DFT results

intermetallic Fe7Ni5 [Cmmm]; r2SCAN; mass density: 8.31 g/cc; signed distance to the hull of all other phases (positive above): 55 meV per atom; energy of cohesion: 4.69 eV atom⁻¹; electronic density of states at the Fermi level N(EF): 0.68 per eV per atom
Ta8Pd36Ag4C [P4mm], no spin; r2SCAN; formation enthalpy: -0.33 eV atom⁻¹